orthorhombic GaInN8Sc6 (Fmm2) by PBE (remark: doubtful) => CBM effective mass 0.71 m_e
MgVSbO6 (Cm) by PBEsol => density 4.636 g cm⁻³, mean nearest-neighbor separation 1.838 Å, unit-cell parameter a 9.521 Å, cell parameter along the b axis 3.716 Å, length of lattice vector c 6.560 Å, lattice parameter β (conventional cell) 115.2 degrees
monoclinic AsGa2N (Cm), neutral Va_N (site 1 of 4), pure-element reservoirs, 32-atom supercell by r²SCAN => E_form 1.98 eV
tetragonal AsBaNi2P (100) surface (I4mm), 4.0 Å slab by LDA (remark: doubtful: it includes the strain energy of another functional's geometry) => surface energy 1.08 J/m2